formula	space group	case	method	remark	result
β-Si₃N₄(0001) (NH₂: 6.0 nm⁻², NH: 6.0 nm⁻²)	-	band of the antisymmetric N-H stretch of NH2 bonded to Si (one mode per cell) at the reacting site before the step N-H* + N-HfCl3* → (N)2HfCl2* + HCl (earlier: HfCl4 binds at N-H and loses Cl as HCl), lateral cell size 1.5 nm²	rev-vdW-DF2	-	mean length of the bonds involved in the stretch 1.018 Å
Ti vacancy in a stack of amorphous HfO2 between TiN(001) electrodes	-	4.2 Å deep in the electrode from interface 1, site with 6 N nearest neighbours, areal density 8.6×10¹³ cm⁻²	r2SCAN meta-GGA	one site in one model	shortest distance across the vacancy, N-N 3.07 Å
Ga7AlAs8	F-43m	Sc on Al's site, an ordered alloy	DD-RSH-CAM	-	only stable charge state 0.00 e
the reaction Hf(N(CH3)2)2CpN* → Hf(N(CH3)2)2(Cp)* + N* on Hf/N-terminated HfN(100)	-	-	harmonic transition-state theory on RPBE//rev-vdW-DF2	a lower minimum than the products' lies just after the saddle; only an estimate, as no saddle converged	log10 of the backward rate constant in site⁻¹ s⁻¹ at 300 °C and unit coverages 9.0
individual lead adatom on the surface of monolayer 1T-PtS₂	-	-	transition-state theory on r2SCAN+rVV10	this method missed its lab check on barriers; may depend on the cell and k-mesh	hopping rate per path in the easiest direction at 25 °C 4.7e+10 s⁻¹
amorphous indium gallium zinc oxide with an atomic ratio of In:Ga:Zn = 1:3:2	-	O atom (bonded to 1 In, 1 Ga and 1 Zn; 3.08 Å from the defect) at an O vacancy (charge +2; the missing O was bonded to 2 In and 1 Ga; nearest metals In at 2.2 Å, Ga at 2.8 Å, In at 3.0 Å, Zn at 3.2 Å and Ga at 3.3 Å)	LAK on r2SCAN geometries	such values missed their lab check; a learned potential made the glass	C_Q(¹⁷O) 3.05 MHz
gaseous In(NMe3)	-	name: (trimethylamine)indium	G0W0@ωB97X-D3(BJ)//ωB97X-D3(BJ)	not checked against measurements	IE of occupied level 1, numbered from the top with degenerate levels merged 4.6 eV; IE of occupied level 2, numbered from the top with degenerate levels merged 8.5 eV; IE of occupied level 3, numbered from the top with degenerate levels merged 8.9 eV; IE of occupied level 4, numbered from the top with degenerate levels merged 10.8 eV; IE of occupied level 5, numbered from the top with degenerate levels merged 11.2 eV; IE of occupied level 6, numbered from the top with degenerate levels merged 13.6 eV
a-InZnO (In:Zn = 1:2)	-	O atom (neighbours Zn at 1.93 Å (which has 4 O), Zn at 2.01 Å (5 O), Zn at 2.10 Å (4 O), In at 2.14 Å (5 O); 2.03 Å from the defect) at an O vacancy (charge +2; the missing O was bonded to 2 In and 2 Zn; nearest metals In at 2.4 Å, In at 2.4 Å, Zn at 2.5 Å, Zn at 2.5 Å and Zn at 2.8 Å)	HSE06 on r2SCAN geometries	such values missed their lab check; a learned potential made the glass; includes a lasting rearrangement of the glass	C_Q(¹⁷O) 3.41 MHz; quadrupolar asymmetry 0.86
La-doped Pbcn HfO₂ (6.25 cat.% La) with compensating O vacancies on 1.56% of O sites	-	epitaxially strained to the (001) plane of the polar phase at -1% biaxial strain, in its own lowest-energy orientation, single Hf₃₀La₂O₆₃ SQS	HSE06 on r2SCAN+rVV10 geometries	not checked against measurements	calculated VBM–CBM gap (counting any defect levels) 5.0 eV
OH-terminated amorphous HfO₂ (6.7 OH nm⁻²)	-	F atom (bonded to Ti, and to Hf of the surface) of intact adsorbed TiF4, adsorbed at a surface density of 0.84 × 10¹⁴ per cm²	r2SCAN ΔSCF on r2SCAN+rVV10 geometries	its lab check passed, but had no case like this; one small patch, and a learned potential made the glass; partly dissociated, with a bond stretched by over 18%; a bond of the surface opens	F 1s BE (vs. E_vac of the adsorbate-free surface, one-point calibration to experiment) 689.78 eV
titanium(IV) carbide (TiC)	Fm3̄m	fluorine trapped by the carbon vacancy	RPBE on rescaled r2SCAN geometries	not checked against measurements	log₁₀(N_vac/N_host) for a trapped F fraction of 0.5 at T = 100 °C -41.6; log₁₀(N_vac/N_host) for a trapped F fraction of 0.5 at T = 400 °C -22.8; log₁₀(N_vac/N_host) for a trapped F fraction of 0.5 at T = 800 °C -14.1
Mn on the Si site at the (114)[11̄0] symmetric tilt grain boundary in C11b MoSi₂	-	area per solute atom of 0.81 nm²	RPBE	not checked against measurements; the fracture surfaces are metastable	Rice-Wang change in work of separation per solute atom, solute left in its as-cleaved position (negative if embrittling) 1.02 eV
interstitial hydrogen near the interface between Si₂N₂O and Si(001)	-	0.1 Å from interface 2 in a-Si₂N₂O, bonded to 1 N for q = +1 and to 1 Si for q = -1	HISS	one site in one model; its depth differs with its charge; the same calculation in HSE06 missed its lab check	effective electron correlation energy, U_eff, of the defect in charge state 0 -0.97 eV
cristobalite-like GeSe2	I-42d	Rh on Ge's site	HSE06 hybrid DFT	-	closest rhodium–selenium distance, charge state +1 2.30 Å; Rh dopant offset from the lattice site at q = +1 0.02 Å; closest rhodium–selenium distance, charge state 0 2.33 Å; Rh dopant offset from the lattice site at q = 0 0.26 Å; closest rhodium–selenium distance, charge state -1 2.34 Å; Rh dopant offset from the lattice site at q = -1 0.46 Å
a Si dangling bond (backed by three O) near the interface of SiO2 on Si(001) (model 3)	-	3.6 Å into the amorphous SiO2 from interface 2, total charge 0, reaction: Si-H + HCl → Si-Cl + H2	RPBE	one path at one site in one model; not checked against measurements	energy of the initial state with respect to a lone neutral passivated site and a free HCl molecule 0.47 eV; transition-state energy ETS referenced to the isolated neutral passivated dangling bond and HCl(g) 1.95 eV; final-state energy relative to the isolated neutral passivated site and gas-phase HCl 0.09 eV; total-energy change from separated reactants to separated products -0.56 eV
amorphous In-Ga-Zn oxide (In:Ga:Zn = 5:1:6)	-	Ga atom (bonded to 5 O; to 4 O without the defect; 2.70 Å from the defect) at interstitial H (charge -1; as a hydroxyl; nearest metals Zn at 2.5 Å, Zn at 2.6 Å, Ga at 2.7 Å, In at 2.7 Å and In at 2.8 Å)	r2SCAN meta-GGA	not checked against measurements; a learned potential made the glass; it may ionize in a larger cell; metals trap two of the electrons, and in HSE06 such forms are almost never as stable as charge +1; includes a lasting rearrangement of the glass; without the cell's charged background, about 0.2 eV higher per unit of positive charge; with the core hole its sign may differ	ΔEB(Ga 1s, initial state) with respect to the pristine-film Ga average 0.05 eV; initial-state contribution to the Ga 1s binding energy shift, referenced to the same atom with no defect present -0.16 eV